Calculated properties

| Formula | Space group | System | expt. | Theory | Remark | Result |
|---|---|---|---|---|---|---|
| HIrS₂ | Pmn2₁, orthorhombic | - | - | rev-vdW-DF2 | doubtful | optical reflectivity at a wavelength of 589 nm 30.19 %; RI at 589 nm 2.825; extinction coefficient k at 589 nm 1.248 |
| Zr₄TaN₄ | I4/m, tetragonal | - | - | r2SCAN meta-GGA | - | optical reflectivity at a wavelength of 589 nm 60.36 %; RI at 589 nm 2.756; extinction coefficient k at 589 nm 3.702; RI at 193 nm 2.217; extinction coefficient k at 193 nm 1.488 |
| Hf₂N | I4₁/amd, tetragonal | - | - | GGA-PBEsol | - | optical reflectivity at a wavelength of 589 nm 51.44 %; RI at 589 nm 2.956; extinction coefficient k at 589 nm 2.950; RI at 193 nm 2.351; extinction coefficient k at 193 nm 1.773 |
| PdSn | Pnma, orthorhombic | - | - | MN15-L | - | optical reflectivity at a wavelength of 589 nm 60.34 %; RI at 589 nm 3.338; extinction coefficient k at 589 nm 3.854; RI at 193 nm 1.217; extinction coefficient k at 193 nm 1.915 |
| TaPt₇ | C2/m, monoclinic | - | - | GGA-PBEsol | - | optical reflectivity at a wavelength of 589 nm 67.04 %; RI at 589 nm 3.194; extinction coefficient k at 589 nm 4.601; RI at 193 nm 1.405; extinction coefficient k at 193 nm 1.743 |
| LaGaO₃ | Pm-3m, cubic | - | - | HLE17 | - | optical reflectivity at a wavelength of 589 nm 21.35 %; RI at 589 nm 2.717; extinction coefficient k at 589 nm 0.031; RI at 193 nm 2.512; extinction coefficient k at 193 nm 0.475 |
| ZrAu₅Ag₂ | I4/mmm, tetragonal | - | - | LAK | - | optical reflectivity at a wavelength of 589 nm 59.09 %; RI at 589 nm 2.500; extinction coefficient k at 589 nm 3.492; RI at 193 nm 1.126; extinction coefficient k at 193 nm 1.611 |
| Ga4AlN2P3 | R3m | at 10 GPa | - | GGA-PBEsol | - | optical reflectivity at a wavelength of 589 nm 27.50 %; RI at 589 nm 3.200; extinction coefficient k at 589 nm 0.127; RI at 193 nm 1.643; extinction coefficient k at 193 nm 2.908 |
| BaZrSnO₅ | C2/c, monoclinic | - | - | HSE06+BSE | - | optical reflectivity at a wavelength of 589 nm 11.81 %; RI at 589 nm 2.047 |
| ordered Hg₀.₇₅Cd₀.₂₅S₀.₅Se₀.₅ | Cmm2, orthorhombic | cell parameters taken from Hg₃ZnS₂Se₂ | - | GGA-PBEsol | - | optical reflectivity at a wavelength of 589 nm 30.65 %; RI at 589 nm 3.246; extinction coefficient k at 589 nm 0.833; RI at 193 nm 2.183; extinction coefficient k at 193 nm 1.612 |
| corundum-type V₂O₃ | R-3c, rhombohedral | (11-20) biaxial strain, ε = -1% | - | r2SCAN meta-GGA | - | optical reflectivity at a wavelength of 589 nm 11.90 %; RI at 589 nm 1.763; extinction coefficient k at 589 nm 0.609; RI at 193 nm 2.667; extinction coefficient k at 193 nm 1.045 |
| In₂O₃ | P6₃mc, hexagonal | under 12 GPa pressure | In2O3 (Ia-3) at ambient pressure: refractive index 2.043 (single crystal, at 800 nm) | GGA-PBEsol | - | optical reflectivity at a wavelength of 589 nm 20.49 %; RI at 589 nm 2.469; extinction coefficient k at 589 nm 0.622; RI at 193 nm 2.112; extinction coefficient k at 193 nm 0.778 |
| Ta3Pt5 | Cmmm | - | - | v2-sregTM | - | optical reflectivity at a wavelength of 589 nm 58.77 %; RI at 589 nm 3.763; extinction coefficient k at 589 nm 3.718; RI at 193 nm 1.649; extinction coefficient k at 193 nm 2.320 |
| 1T-TiSe₂ | P-3m1, trigonal | ε_[1-100] = -0.75%, uniaxial | unstrained TiSe2 (P-3m1): refractive index 5.92 | DFT-LDA | - | optical reflectivity at a wavelength of 589 nm 29.07 %; RI at 589 nm 2.231; extinction coefficient k at 589 nm 1.464; RI at 193 nm 1.087; extinction coefficient k at 193 nm 1.462 |
| InSc2CSn | P4/mmm | - | - | GGA-PBEsol | - | optical reflectivity at a wavelength of 589 nm 52.95 %; RI at 589 nm 3.312; extinction coefficient k at 589 nm 3.092; RI at 193 nm 1.241; extinction coefficient k at 193 nm 1.907 |
| Hf₂Ru | I4/mmm, tetragonal | - | - | r2SCAN meta-GGA | - | optical reflectivity at a wavelength of 589 nm 47.10 %; RI at 589 nm 3.953; extinction coefficient k at 589 nm 2.314; RI at 193 nm 1.562; extinction coefficient k at 193 nm 2.641 |
| WMn₂Ge | P4/mmm, tetragonal | (001) biaxial strain, ε = +2.25% | - | r²SCAN-L | - | optical reflectivity at a wavelength of 589 nm 62.08 %; RI at 589 nm 3.584; extinction coefficient k at 589 nm 4.098; RI at 193 nm 1.478; extinction coefficient k at 193 nm 2.754 |
| IrGa | Pnma | on the lattice of IrSi | - | SCAN | - | optical reflectivity at a wavelength of 589 nm 49.62 %; RI at 589 nm 2.749; extinction coefficient k at 589 nm 2.788; RI at 193 nm 2.128; extinction coefficient k at 193 nm 1.790 |
| KCuSe | P6₃/mmc, hexagonal | - | - | HSE06 hybrid DFT | - | optical reflectivity at a wavelength of 589 nm 19.25 %; RI at 589 nm 2.518; extinction coefficient k at 589 nm 0.312; RI at 193 nm 1.997; extinction coefficient k at 193 nm 0.921 |
| In₄NPAs₂ | P-4m2, tetragonal | - | - | SCAN | - | optical reflectivity at a wavelength of 589 nm 28.70 %; RI at 589 nm 3.123; extinction coefficient k at 589 nm 0.721; RI at 193 nm 1.603; extinction coefficient k at 193 nm 2.386 |
| B2 TaRu | Pm-3m | - | - | r2SCAN meta-GGA | - | optical reflectivity at a wavelength of 589 nm 43.33 %; RI at 589 nm 3.776; extinction coefficient k at 589 nm 1.960; RI at 193 nm 1.458 |
| Mo₃PtB₄ | Pmmm, orthorhombic | +1.5% strain along the [100] axis, no transverse cell relaxation | - | r2SCAN meta-GGA | - | optical reflectivity at a wavelength of 589 nm 59.59 %; RI at 589 nm 3.188; extinction coefficient k at 589 nm 3.744; RI at 193 nm 2.096; extinction coefficient k at 193 nm 2.296 |
| RbFeO₆I | P312, trigonal | under 5 GPa pressure | - | GGA-PBEsol | doubtful: two programs disagree under PBEsol | optical reflectivity at a wavelength of 589 nm 25.24 %; extinction coefficient k at 589 nm 0.304; RI at 193 nm 1.531; extinction coefficient k at 193 nm 0.957 |
| PuGaSn | P6/mmm, hexagonal | - | - | r2SCAN meta-GGA | - | optical reflectivity at a wavelength of 589 nm 60.21 %; RI at 589 nm 3.851; extinction coefficient k at 589 nm 3.896; RI at 193 nm 0.984; extinction coefficient k at 193 nm 2.366 |
| Fe₆CoMn₂Ni₃ | P4mm, tetragonal | - | - | GGA-PBEsol | doubtful | optical reflectivity at a wavelength of 589 nm 68.55 %; RI at 589 nm 3.245; extinction coefficient k at 589 nm 4.822; RI at 193 nm 1.284; extinction coefficient k at 193 nm 1.935 |
| MgZn3Se2Te2 | Cmmm | on the lattice of MgCd3Se2Te2 | - | GGA-PBEsol | - | optical reflectivity at a wavelength of 589 nm 43.13 %; RI at 589 nm 4.375; extinction coefficient k at 589 nm 1.371; RI at 193 nm 1.466; extinction coefficient k at 193 nm 2.021 |
| VWHf₂C₄ | R-3m, rhombohedral | - | - | r2SCAN meta-GGA | - | optical reflectivity at a wavelength of 589 nm 45.73 %; RI at 589 nm 2.808; extinction coefficient k at 589 nm 2.489; RI at 193 nm 2.078; extinction coefficient k at 193 nm 2.092 |
| CoPt₂Ni₃Si₆ | P4mm, tetragonal | ε_[110] = -0.5%, uniaxial | - | r2SCAN meta-GGA | - | optical reflectivity at a wavelength of 589 nm 51.13 %; RI at 589 nm 3.459; extinction coefficient k at 589 nm 2.903; RI at 193 nm 2.036; extinction coefficient k at 193 nm 2.468 |
| AuGa₂PSe₂ | I-4m2, tetragonal | - | - | GGA-PBEsol | - | optical reflectivity at a wavelength of 589 nm 32.84 %; RI at 589 nm 3.473; extinction coefficient k at 589 nm 0.823; RI at 193 nm 1.876; extinction coefficient k at 193 nm 2.611 |
| AgAlGeS₄ | C2, monoclinic | - | - | PBE0 | - | optical reflectivity at a wavelength of 589 nm 15.75 %; RI at 589 nm 2.316; extinction coefficient k at 589 nm 0.000; RI at 193 nm 2.645; extinction coefficient k at 193 nm 0.998 |
| ordered Cd₀.₅Zn₀.₅Se₀.₇₅Te₀.₂₅ | P3m1, trigonal | - | - | GGA-PBEsol | - | optical reflectivity at a wavelength of 589 nm 26.51 %; RI at 589 nm 3.092; extinction coefficient k at 589 nm 0.292; RI at 193 nm 1.861; extinction coefficient k at 193 nm 2.274 |
| WMoPd4 | P4/mmm | +1.5% shear strain between [001] and [110] | - | GGA-PBEsol | - | optical reflectivity at a wavelength of 589 nm 57.53 %; RI at 589 nm 2.581; extinction coefficient k at 589 nm 3.389; RI at 193 nm 0.989; extinction coefficient k at 193 nm 2.269 |